Simulation summary

Ge4Se3S (P-1), K(Ge) center, an ordered alloy, on the 2i site with 1 S + 2 Se neighbours at a mean 2.53 Å by HSE06 hybrid DFT → nearest-neighbor K-S distance (charge state -1) 3.08 Å, distance of the K atom from the lattice site, charge -1 0.53 Å